Simulation summary

gaseous GeCl3(NiPr2), name: trichloro(diisopropylamino)germane by binary-encounter-Bethe (BEB) theory on Hartree-Fock orbitals with an ωB97M-V threshold (remark: not checked against measurements) -> σ_ion (total, electron impact, 70 eV) 28.7 Å², σ_ion (total, electron impact, 100 eV) 28.0 Å², σ_ion (total, electron impact, 200 eV) 22.1 Å², σ_ion (total, electron impact, 500 eV) 12.9 Å², σ_ion (total, electron impact, 1000 eV) 7.77 Å²
the reaction CH3N* → CH2N* + H* on Si-terminated TiSi(210) (axes b < c < a) by optB88-vdW//rev-vdW-DF2 (remark: the same calculation in rev-vdW-DF2 missed its lab check) -> activation energy (E_a) relative to the adsorbed reactant state 0.83 eV
the Σ17 (223)[1-10] symmetric tilt grain boundary in bcc W by PBEsol + Landauer transport (remark: the same calculation in r2SCAN missed its lab check) -> AR 1.16 fΩ m², average reflection probability R 51.8 %, Landauer–Büttiker conductance per unit area 0.4449 ×10¹⁵ S/m²
dissociation of adsorbed CH2OH into adsorbed CH2 and OH on the Si-terminated Mo3Si(110) surface by harmonic transition-state theory on RPBE//rev-vdW-DF2 -> log10 of the rate constant of the forward reaction in s⁻¹ at 200 °C 8.4, log10 of the rate constant of the forward reaction in s⁻¹ at 300 °C 9.2, log10 of the rate constant of the forward reaction in s⁻¹ at 400 °C 9.8, log10 of the reverse rate constant in s⁻¹ at 300 °C, per site at unit coverages 0.4
OH/H2O-terminated GaN(0001) (3:1, one adsorbate on each top Ga atom), surface Ga atom (bonded to O and 3 N; 1.8 Å below the surface's top heavy atom; one of 12 alike) by r2SCAN ΔSCF on r2SCAN+rVV10 geometries (remark: its lab check passed, but had no case like this; the slab has an unscreened polarization field; the surface is metastable, as it has a lower form; its calibration, in a metal, may not carry over) -> Ga 2p3/2 core ionization energy (vacuum-level reference, calibrated using one measured peak) 1122.17 eV
GaF3(01-12) at its fivefold site, reaction Ga(OCH3)* + F* + Si(CH3)3(OCH3)(g) → Ga(OCH3)2* + SiF(CH3)3(g) at a top Ga atom (originally bonded to 5 F), cell area 2.01 nm² by rev-vdW-DF2//r2SCAN+rVV10 (remark: not checked against measurements; a state may be metastable) -> reaction energy of ligand uptake -0.26 eV
α-cristobalite SiO2(101) with a single-silanol density of 4.9 nm⁻², band of the umbrella of SiH3 bonded to O (one mode per cell) at the reacting site after the step O-H* + SiH3(NiPr2) → O-SiH3* + HNiPr2, simulation cell of 1.6 nm² by PBEsol (remark: not checked against measurements; the product may have lower forms; rough, from few k-points) -> total in-plane IR intensity per cell (both components added) 29 km/mol
loss of F⁺ from gas-phase SnF2I⁺ leaving neutral SnFI by ωB97M-V//ωB97X-D3(BJ) (remark: not checked against measurements) -> reaction energy for dissociation at 0 K 11.44 eV
Cl/Ge(001)-(2×1), Cl-covered everywhere but the reaction site, reaction SiHCl3(g) → SiHCl2* + Cl* (dissociative adsorption) at the two atoms of one dimer (bare Ge and bare Ge), surface supercell of 2.56 nm² by RPBE//r2SCAN+rVV10 (remark: not checked against measurements) -> adsorption energy before reaction (negative if bound) 0.14 eV, reaction energy from separated reactants to product -0.04 eV
rocksalt-structured Al0.75Sc0.25N with substitutional Y at a cation fraction of 2.08%, zero stress, one Al35Sc12YN48 special quasirandom structure (SQS) by r2SCAN+rVV10 -> N effective coordination number 5.8, average length of bonds to N 2.084 Å
amorphous Ta2O5 surface bearing 4.7 OH groups per nm², reaction O-H* + Ru(EtCp)2 → O-Ru(EtCp)* + EtCpH (Ru(EtCp)2 = bis(ethylcyclopentadienyl)ruthenium) at a full inhibitor layer of trimethoxy(propyl)silane (bound by Si(nPr)(OMe)3 + H* → SiC5H13O2* + CH4O; 1.6 per nm²), supercell area of 1.27 nm² by r2SCAN+rVV10 (remark: an unconfirmed saddle; one patch of a glass that a learned potential made; the slab has a lower form) -> QTAIM charge of the reacting O atom at the transition state -1.11 e, QTAIM charge of the reacting H atom at the transition state 0.08 e, QTAIM charge of the reacting Ru atom at the transition state 0.81 e, QTAIM charge of the reacting C atom at the transition state -0.01 e
polar orthorhombic (Pca21) ZrO2, (111) film at +1% biaxial strain, lowest unconstrained path found for polarization reversal in 32 formula units by HSE06 on r2SCAN+rVV10 geometries (remark: the saddle is unconfirmed) -> calculated energy gap (at the transition state) 5.63 eV
amorphous In-Ga-Zn-O (In:Ga:Zn = 5:1:3), O atom (bonded to 2 In, 1 Ga and 1 Zn; 3.88 Å from the defect) at interstitial H (charge +1; as a hydroxyl; nearest metals In at 2.6 Å, Zn at 2.6 Å, In at 2.6 Å, In at 2.6 Å and In at 2.7 Å) by r2SCAN (remark: such values missed their lab check; a learned potential made the glass) -> ¹⁷O QCC (C_Q) 1.85 MHz, η (EFG) 0.75
4H-SiC(000-1) with all other surface sites terminated by H, reaction H(g) + SiH2Cl* → SiH2* + HCl(g) (abstraction by a radical) at a surface C atom, H* on a neighboring C, 0.98 nm² periodic cell by HSE06-D3(BJ)//r2SCAN+rVV10 with a CCSD(T) cluster correction (remark: r2SCAN+rVV10 missed its lab check on barriers) -> E_act (adsorbed reactants → TS) 0.84 eV, transition-state energy relative to the separated reactants 0.81 eV, reverse activation energy relative to the adsorbed products 0.70 eV, overall barrier height including desorption, max(E_j − E_i) over all states i and later states j 0.84 eV
bare copper(111), reaction [C5HF6O2]* + Ru(tmm)(CO)3 → [C5HF6O2]Ru(tmm)(CO)2* + CO (Ru(tmm)(CO)3 = tricarbonyl(trimethylenemethane)ruthenium) at a full inhibitor layer of hexafluoroacetylacetone (enol) (bound by Hhfac → C5HO2F6* + ½ H2; 2.7 per nm²), supercell area of 1.48 nm² by rev-vdW-DF2//r2SCAN+rVV10 (remark: not checked against measurements; the separated products may be too high) -> reaction energy between isolated reactants and isolated products 1.72 eV
near-interface H interstitial in Si4O5N2/Si(001), 0.5 Å from interface 1 in a-Si4O5N2, bonded to 1 Si for q = +1 and to 1 Si for q = -1 by HSE06 (remark: one site in one model) -> net spin magnetic moment in charge state -1 0.00 Bohr magnetons, closest-neighbor bond length of the H atom, to Si, charge state -1 1.471 Å, Q(H) from IAO analysis, charge state -1 -0.10 e